DFT results

amorphous InZnO_x (In/Zn = 2/1), In atom (bonded to 5 O; 3.64 Å from the defect) at an O vacancy with one H 4.4 Å away (charge -1; as H on metal; the missing O was bonded to 2 In and 2 Zn; the metals nearest to the vacant site are In at 1.8 Å, In at 2.0 Å, Zn at 2.2 Å, Zn at 3.2 Å and In at 3.5 Å) by HSE06 on r²SCAN geometries (remark: such values missed their lab check, which had only other elements; a learned potential made the glass; the structure isn't a minimum in HSE06; it may ionize in a larger cell; metals trap two of the electrons, and in HSE06 such forms are almost never as stable as charge +1) → C_Q(¹¹⁵In) -263 MHz
amorphous InGaO_x (In/Ga = 2/1), In atom (neighbours O at 2.14, 2.17, 2.17, 2.22 and 2.38 Å; H at 1.89 Å; nearest metal Ga at 3.13 Å; 1.89 Å from the defect) at interstitial H (charge -1; as H on metal; nearest metals In at 1.9 Å, In at 2.3 Å, Ga at 3.0 Å, Ga at 3.1 Å and In at 3.2 Å) by HSE06 on r²SCAN geometries (remark: such values missed their lab check, which had only other elements; a learned potential made the glass; usually not the lowest form at this charge) → C_Q(¹¹⁵In) 191 MHz, electric-field-gradient (EFG) asymmetry η 0.75
amorphous In-Ga-Zn oxide (In:Ga:Zn = 4:1:1), In atom (bonded to 6 O at 2.07 to 2.36 Å), defect-free, quenched sample 6 by HSE06 on r²SCAN geometries (remark: such values missed their lab check, which had only other elements; a learned potential made the glass; the sign means little, as η is near 1) → C_Q(¹¹⁵In) -151 MHz
amorphous InZnO_x (In/Zn = 1/3), In atom (bonded to 5 O; to 6 O without the defect; 2.69 Å from the defect) at an O vacancy holding one H (charge +1; as H on metal; the missing O was bonded to 3 In and 1 Zn; nearest metals In at 2.0 Å, In at 2.3 Å, Zn at 2.6 Å, In at 2.7 Å and In at 3.6 Å) by HSE06 on r²SCAN geometries (remark: such values missed their lab check, which had only other elements; a learned potential made the glass) → C_Q(¹¹⁵In) 221 MHz
amorphous In2O3, In atom (bonded to 6 O; 2.86 Å from the defect) at an O vacancy holding two H (charge +2; as one H on metal and a hydroxyl; the missing O was bonded to 3 In; nearest metals In at 2.2 Å, In at 2.3 Å, In at 2.4 Å, In at 3.2 Å and In at 3.2 Å) by HSE06 on r²SCAN geometries (remark: such values missed their lab check, which had only other elements; a learned potential made the glass) → C_Q(¹¹⁵In) 209 MHz
In-Ga-Zn oxide (amorphous, 5:1:6 metal atomic ratio), In atom (with a share of the trapped electrons; neighbours O at 2.10, 2.13, 2.22 and 2.27 Å; nearest metal Zn at 2.84 Å; 2.43 Å from the defect) at an O vacancy holding one H (charge -1; as H on metal; the missing O was bonded to 1 In and 2 Zn; nearest metals Zn at 1.9 Å, Zn at 2.0 Å, In at 2.4 Å, In at 2.7 Å and Zn at 2.8 Å) by r2SCAN (remark: such values missed their lab check, which had only other elements; a learned potential made the glass; metals trap two of the electrons, and in HSE06 such forms are almost never as stable as charge +1) → C_Q(¹¹⁵In) 197 MHz, electric-field-gradient (EFG) asymmetry η 0.41
amorphous In-Zn oxide (In:Zn = 5:1), In atom (bonded to 5 O at 2.08 to 2.22 Å) (the lower in coupling of 2 such), defect-free, quenched sample 5 by HSE06 on r²SCAN geometries (remark: such values missed their lab check, which had only other elements; a learned potential made the glass) → C_Q(¹¹⁵In) 256 MHz
In-Ga-Zn oxide (amorphous, 2:3:1 metal atomic ratio), In atom (bonded to 5 O at 2.06 to 2.18 Å), defect-free, quenched sample 7 by HSE06 on r²SCAN geometries (remark: such values missed their lab check, which had only other elements; a learned potential made the glass) → C_Q(¹¹⁵In) 114 MHz